First-principles data

Ca1 O6 Te1 Ti1 (space group No. 149), (11-22) slab / DFT (r2SCAN) / E_surf 1.0 J m⁻²
2H-CuCoO2, (10-12) slab, spin-unpolarized / r²SCAN+U+rVV10 / E_surf 2.4 J m⁻²
In8 Mg4 Sr1 (space group No. 139), (100) slab / DFT (r2SCAN) / E_surf 0.5 J m⁻²
Tl8HfTi7W8O40F8 (space group Cm), (100) surface / DFT (r2SCAN) (remark: perhaps lowered by a distortion) / E_surf 0.8 J m⁻²